First-principles data

| crystal | symmetry | case | functional | remark | result |
|---|---|---|---|---|---|
| Ba5Sr5Mg2 | C2/m | neutral Sr vacancy (12-fold site), 36-atom cell, from the pure elements | PET-MAD-S 1.6 (machine-learned potential) | - | defect formation energy 0.86 eV |
| Hf8C4N | R-3m | Si(C) defect (site 1 of 2), 1 of 8 replaced | r2SCAN | - | substitution energy 2.79 eV |
| Co3Si | P63/mmc | Zn(Si) defect, 1 of 6 replaced | r2SCAN | doubtful: the cells may be in different spin or electronic states, so their differences needn't come from the stated change | lattice constant a 4.944 Å; lattice constant c 4.054 Å; mean distance from the doped site to its 12 nearest neighbours 2.483 Å; change in volume per atom 5.906 % |
| WGe2 | I4/mmm | As(Ge) defect, 1 of 18 replaced | r²SCAN+SOC | doubtful: it includes the strain energy of another functional's geometry | substitution energy 0.29 eV |
| Sr2Sn2Bi (110) | Cmmm | slab thickness = 13.1 Å | r2SCAN | - | density of states within about 0.2 eV of the Fermi level 0.384 states/eV per atom |
| Mg2Pd3Sb | - | (11-20)-oriented slab, approximately 9 Å thick, indexed in the unit cell of the ordered structure | HSE06 | - | work function 4.11 eV |
| Cs3RbF8 | Immm | - | PBEsol | - | transverse speed of sound in a polycrystal 1.768 km/s; elastic Debye temperature 215.4 K |
| InAl2P3 | Cc | - | sX-LDA | - | hole mass (harmonic mean over directions) 0.290 m_e |
| TaNb5Ru6 (010) | Immm | slab thickness = 10.3 Å | PBEsol | - | density of states within about 0.2 eV of the Fermi level 0.708 states/eV per atom |
| ZrCoBC | P4/nmm | - | PBEsol | - | volume 10.3 Å³ per atom |
| SrHfPd2 | P4/mmm | - | r2SCAN | - | density of states within about 0.2 eV of the Fermi level 0.574 states/eV per atom; mean Fermi velocity 4.868 10⁵ m/s |
| NbAgIn2 | P4/mmm | Mg substituting for Ag, 1 in 8 | HISS | - | density of states within about 0.4 eV of the Fermi level 0.208 states/eV per atom |